Computed values

compound	symmetry	method	minimum first-shell distance around C [Å]	maximum first-shell bond length around carbon [Å]
C₆H₆F₈O₆	C2/c	rVV10	1.258	1.378
Si₃C₄	C2/m	hybrid DFT (HSE06)	1.562	1.921
C₂₈H₂₂O₂S₄	P2₁/c	r²SCAN+D3(BJ)	1.078	1.440
C₉H₆CrO₃	P2₁/m	HSE06+D3	1.079	1.163
LaYFe₂CSi₂	Cm	DFT (r2SCAN)	1.780	1.783
C₆H₉NO₄S	P2₁/c	HSE06+D3	1.078	1.395
C₈H₆Se₂	P2₁/c	r²SCAN+D3(BJ)	1.078	1.432
C₈H₁₂	C2/c	r²SCAN+D3(BJ)	1.082	1.532
C₃H₅AuClN	P2₁/m	HSE06+D3	1.089	1.154
ordered Si₁.₅Ge₀.₅C	Cm	DFT (PBEsol)	1.876	2.037
C₁₂H₄Cl₄S₄	P2₁/c	r²SCAN+D3(BJ)	1.080	1.417
C₅H₅Br₅	P2₁/c	r²SCAN+D3(BJ)	1.084	1.091